Simulation summary

* Sb_Ge substitutional impurity at the NiGe(212)∥Ge(001) interface, sheet concentration of 1.55×10¹⁴ atoms/cm²: HSE (remark: the contact is strongly strained; the reference site may not be converged; an idealized interface; the same calculation in r2SCAN failed its lab check) dopant segregation energy (interface minus Ge bulk) -1.17 eV, interfacial segregation energy relative to bulk NiGe -0.49 eV, energy to move the dopant from the germanium interior to the NiGe interior -0.68 eV